With PBE0-D3(BJ), we obtain for gaseous OsO4 an electric dipole moment of 0.00 D, an energy of the highest-lying occupied molecular orbital of -10.54 eV, a calculated ΔE<sub>HOMO</sub>-LUMO of 6.43 eV, a zero-point energy (ZPE) of 35.4 kJ/mol, an absolute entropy at 298 K (standard state) of 291 J/(mol K) and a harmonic ν̃ of the most intense IR band of 1029 cm-1. Calculations on bis(cyclopentadienyl)dihydridomolybdenum adsorbed on a full inhibitor layer of acetylacetone (enol) (bound by Hacac + NH2* → C5H7O2* + NH3; 3.4 per nm²) on amorphous Si3N4 with 4.3 NH2 and 4.3 NH per nm² (1.16 nm² cell) with optB88-vdW//r²SCAN+rVV10 (remark: not checked against measurements; one patch of a glass that a learned potential made; the slab has a lower form) yield a molecular adsorption energy (negative if bound) of -0.82 eV. Calculations on an In atom (bonded to 5 O; 3.45 Å from the defect) at an O vacancy holding two H (charge 0; as two H on metals; the missing O was bonded to 1 In, 2 Ga and 1 Zn; nearest metals Zn at 1.9 Å, Ga at 2.0 Å, In at 2.2 Å, Ga at 3.0 Å and Ga at 3.2 Å) in a-InGaZnO (In:Ga:Zn = 1:2:1) with HSE06 on r²SCAN geometries (remark: such values missed their lab check, which had only other elements; a learned potential made the glass; includes a lasting rearrangement of the glass; the sign means little, as η is near 1) yield a QCC C_Q for In-115 of -304 MHz. With RPBE, we obtain for the (130) twin boundary in TiSi<sub>2</sub> with the C54 structure (a < b < c) (remark: not checked against measurements) a work of separation, W<sub>sep</sub> of 2.57 J/m². Calculations on an O atom (neighbours Ga at 1.86 Å (which has 4 O), In at 2.12 Å (5 O), In at 2.28 Å (6 O), In at 2.56 Å (6 O); 2.75 Å from the defect) at an O vacancy (charge +1; the missing O was bonded to 2 In and 2 Ga; nearest metals Ga at 2.1 Å, In at 2.2 Å, In at 2.2 Å, Ga at 2.6 Å and Ga at 3.1 Å) in non-crystalline In-Ga oxide of metal composition In:Ga = 1:5 with LAK on r²SCAN geometries (remark: not checked against measurements; a learned potential made the glass; this form is never the stable one in HSE06) yield an oxygen-17 isotropic hyperfine coupling (HFC) of -81.6 MHz, a principal ¹⁷O HFCC (smallest in magnitude) of -73.7 MHz, a ¹⁷O hyperfine coupling A<sub>yy</sub> (intermediate-magnitude principal value) of -73.9 MHz and a largest-magnitude principal value of the ¹⁷O hyperfine tensor of -97.1 MHz. Calculations on an O atom (bonded to Ru; one of 2 alike) of intact adsorbed RuO4 on Si(100)-(2×1):Cl with Cl–Si–Si–Cl dimers (adsorption density 0.85 nm⁻²) with r²SCAN ΔSCF on r²SCAN+rVV10 geometries (remark: not checked against measurements; at best metastable, as a reacted form is lower; a bond of the surface opens) yield an initial-state part of BE(O 1s) − BE(1s of Ru-bonded O in RuO<sub>4</sub> gas) of -0.35 eV. Calculations on the reaction Al(C2H5)3I* + Cu* → Al(C2H5)2I* + Cu(C2H5)* on Al-terminated θ-CuAl2(001) with harmonic transition-state theory on rev-vdW-DF2 (remark: this method missed its lab check on barriers; the saddle is only one stage's, and another may be higher; DFT didn't follow the whole path; further bonds break past the saddle) yield a log10 of the backward rate constant in site⁻¹ s⁻¹ at 300 °C and unit coverages of 2.3. With r²SCAN+rVV10, we obtain for the reaction O-H* + HfCl4 → O-HfCl3* + HCl on a-SiO<sub>2</sub> slab with 4.1 surface OH per nm² (A = 1.45 nm² per cell) (remark: not checked against measurements; one patch of a glass that a learned potential made; the slab has a lower form) a ΔE<sub>r</sub> for forming the adsorbed products from the non-interacting reactants of -1.05 eV, an energy of the separated products relative to the separated reactants of -0.56 eV and a by-product desorption energy of 0.50 eV. Calculations on the reaction Zn-O + HF → Zn-F + H-O of one molecule with one Zn-O bond in InGaZnO<sub>4</sub> in non-crystalline form (at a single typical bond 1.99 Å long, where the attacked zinc has 4 Zn–O bonds and the leaving oxygen has 3 O–Zn and 1 O–In bonds, the reacting one at 107°, 108° and 126° to the others) with PBE0-D3(BJ) on r²SCAN+rVV10 geometries (remark: a learned potential made the glass) yield a calculated band gap at Γ of the host cell before the molecule is added of 3.24 eV. Calculations on a surface F atom (bonded to Al, and to Al of the adsorbate; 0.4 Å above the adsorbate-free surface's top heavy atom) beside intact adsorbed AlEt3 on amorphous Al2O3 with 7.2 F per nm² (coverage 0.90 per nm²) with r²SCAN on r²SCAN+rVV10 geometries (remark: one small patch, and a learned potential made the glass; the surface is metastable, as it has a lower form; partly dissociated, with a bond stretched by over 18%; a bond of the surface opens) yield a F Bader charge (ground state) of -0.89 e and a q<sub>Bader</sub>(F) with the core hole (hole charge included) of -0.07 e. Calculations on the aqueous conversion of [Zn(HPO4)(H2O)5] (octahedral, singlet, ligand bound by 1 phosphoryl O, protonated at phosphoryl O) to [Zn(HPO4)(H2O)3] (tetrahedral, singlet, ligand bound by 1 phosphoryl O, protonated at phosphoryl O) (balanced by liquid water; ligand, in any protonation state: phosphate) with r²SCAN-D4/SMD//B3LYP-D4 with no outer waters (remark: not checked against measurements) yield a Gibbs energy change under standard-state conditions at 25 °C of 27.2 kJ/mol. With PBEsol + Boltzmann transport with electron-phonon scattering, we obtain for YAg2 in I4/mmm (remark: the same calculation in r2SCAN missed its lab check on Hall coefficients for a constant mean free path) an ordinary Hall coefficient for B ∥ a and ω<sub>cτ</sub> ≪ 1 at 295 K (R<sub>H</sub> < 0 for electrons) of -2.79 ×10⁻¹⁰ m³/C, a low-field ordinary R<sub>H</sub> (295 K, H ∥ c) of 1.70 ×10⁻¹⁰ m³/C, a directionally averaged low-field Hall coefficient R<sub>0</sub> at T = 295 K of -1.29 ×10⁻¹⁰ m³/C and a phonon-limited Hall mobility at 295 K from direction-averaged transport coefficients of 12 cm²/(V s).